## AuRhO2 (P63/mmc, hexagonal)
PBEsol results
mh* (harmonic average over directions): 3.602 m_e
modulus of rigidity (Hill average): 49.95 GPa
isotropic Young's modulus in the Voigt–Reuss–Hill (VRH) scheme: 137.9 GPa
elastic stiffness coefficient c11: 250.8 GPa
elastic stiffness coefficient c12: 127.4 GPa

## CdZn3S3Se (P3m1, trigonal)
optB88-vdW+U results
mh* (harmonic average over directions): 0.394 m_e